DFT results

diamond cubic Si (space group Fd-3m), neutral Si interstitial, 54-atom cell, from the pure elements; WC (remark: doubtful: it includes the strain energy of another functional's geometry); defect formation enthalpy ΔH<sub>f</sub>: 3.2 eV
rhombohedral SSeSn<sub>2</sub> (space group #166), (11-20) surface plane, d<sub>slab</sub> = 4.2 Å; PBE; average nearest-neighbor distance ⟨d<sub>NN</sub>⟩: 2.681 angstrom; film thickness (nucleus to nucleus): 2.088 angstrom; shortest interatomic contact: 2.646 angstrom